Simulation summary

compound  space group  case  observed  method  remark  conduction-band effective mass [m₀]
GeSi5N8  Pm  -1.5% biaxial strain in the (001) plane  -  PBE  -  0.47
YNbO4  P-4m2  -  -  r²SCAN  doubtful  0.69
BaSrHf2O6  Fm-3m  -  -  PBEsol  -  0.47
O₆SSn₃  Cmcm  -  -  r2SCAN+rVV10  -  1.39
ordered PbS₀.₁₂₅Se₀.₅Te₀.₃₇₅  P3m1  -  -  PBE  -  0.54
ordered Cs₀.₅Na₀.₅I  P3̄m1  -  -  PBE  -  0.32
Ga₆NP₅  C222  ε_biax = +1.2% in the (001) plane  -  PBE  -  0.09
ClO₄Tl  F4̄3m  +2.25% equibiaxial strain in (110), other strain components zero  -  revPBE  -  0.85
AlB₃N₄  Pm  uniaxial strain ε = +2% along [100]  -  GFN1-xTB (tight binding)  -  0.62
Al₅InP₆  P31m  -  -  optB88-vdW  doubtful  0.33
AlGaN₃Sc  Cmmm  -  -  PBE  -  0.24
alpha-O₅V₂  -  ε_biax = -1.5% in the (100) plane  -  r²SCAN  -  2.82
S₂Ti  Pca2₁  at the lattice parameters of HfS₂  S2Ti (C6 (CdI2 type), P-3m1): electron mass 1.5 m_e (9e+20 carriers per cm³, 298 K, n-type, slightly Ti-rich)  PBE  -  1.88
HfZrO4  Pc  -2.4% biaxial strain in the (001) plane  -  PBE  doubtful  1.37
Cd2HgS3  P3m1  +2% biaxial strain in the (0001) plane, other dimensions held  -  PBEsol  -  0.04
O₄Sn₃Zn  C2/m  -  -  rev-vdW-DF2  -  0.59